Calculated properties

At the r²SCAN+rVV10 level, the (100) surface plane of FeIrB in Fdd2, no. 43 (8.4 Å thin film) shows a density of states within about 0.2 eV of the Fermi level of 0.522 states/eV per atom, a spin polarisation near the Fermi level of -31.04 % and a largest spin moment on one atom of 3.133 μB.

At the DFT-PBEsol level, the (100) surface of PdAg5 in Cmmm (8.1 Å film) shows a density of states within about 0.2 eV of the Fermi level of 0.295 states/eV per atom.

According to rVV10, an ultrathin sheet of TiTe₅ in Cmcm, no. 63 (2 layers thick) has a density of states within about 0.2 eV of the Fermi level of 0.146 states/eV per atom.

At the DFT-r2SCAN level, Hf₃Rh₂NiGa₃ in P6̄2m, no. 189 shows a density of states within about 0.2 eV of the Fermi level of 0.476 states/eV per atom.

At the r²SCAN+rVV10 level, the (001) surface plane of Nb₄Au in C2/m, no. 12 (21.7 Å thin film) shows a density of states within about 0.2 eV of the Fermi level of 0.868 states/eV per atom.

According to r²SCAN+rVV10, the (100) surface plane of Fe₃Pt₂Ni in C2/m, no. 12 (12.8 Å thin film) has a density of states within about 0.2 eV of the Fermi level of 0.651 states/eV per atom, a spin polarisation near the Fermi level of -54.86 % and a largest spin moment on one atom of 3.272 μB.

At the BEEF-vdW level, a slab cut parallel to the (001) plane of Y₂CoAl₄Ge₂ (ca. 10 Å thick, in the ordered crystal's own setting) (remark: doubtful) shows a density of states within about 0.2 eV of the Fermi level of 0.613 states/eV per atom.

At the DFT-r2SCAN level, the (101̄0) surface plane of Cu₂Al in P3̄m1, no. 164 (14.2 Å thin film) (remark: doubtful: the cells may differ in a second way, such as a distortion that only some of them made, so their differences needn't come from the stated change) shows a density of states within about 0.2 eV of the Fermi level of 0.299 states/eV per atom.

According to DFT (LDA), the (110) surface plane of VMn₂Ga in Fm3̄m, no. 225 (8.1 Å thin film) (remark: doubtful) has a density of states within about 0.2 eV of the Fermi level of 1.022 states/eV per atom, a spin polarisation near the Fermi level of -31.07 % and a largest spin moment on one atom of 2.956 μB.

At the DFT-HSE06 level, the (100) surface plane of Y₂ZrCo₂ in Immm, no. 71 (5.6 Å thin film) shows a density of states within about 0.2 eV of the Fermi level of 0.550 states/eV per atom.

At the DFT (LDA) level, the (100) surface plane of SrAgVTe₃ in P2₁/m, no. 11 (7.6 Å thin film) shows a density of states within about 0.2 eV of the Fermi level of 0.686 states/eV per atom, a spin polarisation near the Fermi level of 97.70 % and a largest spin moment on one atom of 1.949 μB.

According to MS-PBEl, a slab cut parallel to the (100) plane of V₅Mo₂ (~9 Å thick ({332} of the parent cubic lattice), outermost V replaced by Ta) has a density of states within about 0.2 eV of the Fermi level of 0.899 states/eV per atom.

At the DFT-r2SCAN level, HfNi₂Si₂ in P4/nmm, no. 129 shows a density of states within about 0.2 eV of the Fermi level of 0.403 states/eV per atom.

According to DFT (LDA), the (101) surface of gamma-ZrH in P42/mmc (10.8 Å film) has a density of states within about 0.2 eV of the Fermi level of 0.727 states/eV per atom.

According to HSEsol, Ca₂Zn₃ in Immm, no. 71 has a density of states within about 0.2 eV of the Fermi level of 0.466 states/eV per atom.

At the BEEF-vdW level, the (010) surface plane of Sc₅HfN₆ in C2/m, no. 12 (9.5 Å thin film) shows a density of states within about 0.2 eV of the Fermi level of 0.242 states/eV per atom.

According to HISS, the (010) surface plane of TaPd₂ in Immm, no. 71 (9.6 Å thin film) has a density of states within about 0.2 eV of the Fermi level of 0.509 states/eV per atom.

According to DFT-HSE06, YCu₄Zn₂ in I4/mmm, no. 139 has a density of states within about 0.2 eV of the Fermi level of 0.398 states/eV per atom.

At the r²SCAN+rVV10 level, the (112̄0) surface plane of Hf₂PdNi₃Al₂ in P3m1, no. 156 (10.2 Å thin film) shows a density of states within about 0.2 eV of the Fermi level of 0.624 states/eV per atom.

At the DFT-PBEsol level, the (001) surface plane of Nb₈Fe in Fmmm, no. 69 (6.8 Å thin film) shows a density of states within about 0.2 eV of the Fermi level of 1.229 states/eV per atom, a spin polarisation near the Fermi level of 5.76 % and a largest spin moment on one atom of 1.459 μB.

According to DFT-HSE06, a slab cut parallel to the (110) plane of Ti₃WIr₂ (~9 Å thick ({110} of the parent cubic lattice), outermost Ir replaced by Co) has a density of states within about 0.2 eV of the Fermi level of 0.642 states/eV per atom.

According to DFT-PBEsol, a slab cut parallel to the (111) plane of potassium hexachlorotechnetate (K₂TcCl₆) (approx. thickness 11 Å, Rb instead of the outermost K) has a density of states within about 0.2 eV of the Fermi level of 1.299 states/eV per atom.

According to PBEsol+SOC, the (100) surface plane of Tb₂Pd₂In in P4/mbm, no. 127 (3.8 Å thin film) has a density of states within about 0.2 eV of the Fermi level of 3.611 states/eV per atom, a largest spin moment on one atom of 5.553 μB and a largest orbital moment on one atom, in size of 1.888 μB.

According to r²SCAN+rVV10, Zr₂Ni₃CuGa₂ in P3m1, no. 156 has a density of states within about 0.2 eV of the Fermi level of 0.422 states/eV per atom.

At the DFT-r2SCAN level, IrRh₂Ni₂Al₅ in R3m, no. 160 shows a density of states within about 0.2 eV of the Fermi level of 0.432 states/eV per atom.

According to DFT-PBEsol, the (112̄0) surface plane of Hf₄C₂SbAs in P6̄m2, no. 187 (8.4 Å thin film) has a density of states within about 0.2 eV of the Fermi level of 0.363 states/eV per atom.

According to DFT-HSE06, SrCaAg in I4mm has a density of states within about 0.2 eV of the Fermi level of 0.692 states/eV per atom.

According to DFT (LDA), FeRhCoGa in F4̄3m, no. 216 has a density of states within about 0.2 eV of the Fermi level of 0.913 states/eV per atom, a mean Fermi velocity of 2.308 10⁵ m/s, a spin polarisation near the Fermi level of -50.45 % and a largest spin moment on one atom of 2.872 μB.

At the DFT-PBEsol level, the (110) surface plane of Pd₅Sn₂ in Ibam, no. 72 (11.5 Å thin film) shows a density of states within about 0.2 eV of the Fermi level of 0.460 states/eV per atom.

At the DFT-PBEsol level, CaMg₃Zn in P2₁/m, no. 11 shows a density of states within about 0.2 eV of the Fermi level of 0.515 states/eV per atom.

At the r²SCAN+SOC level, the (112̄0) surface plane of BaAgZn₂ in R3̄m, no. 166 (4.5 Å thin film) shows a density of states within about 0.2 eV of the Fermi level of 0.683 states/eV per atom.

At the DFT-PBEsol level, the (110) surface of Ti2W in I4/mmm (6.8 Å film) shows a density of states within about 0.2 eV of the Fermi level of 1.706 states/eV per atom.